Computed values

Compound & Symmetry & Method & Average distance d$_{avg}$ from Zr to the 6 nearest atoms [Å] \\
\hline
orthorhombic HfZrTi$_{2}$O$_{8}$ & C222 & PBE & 2.083 \\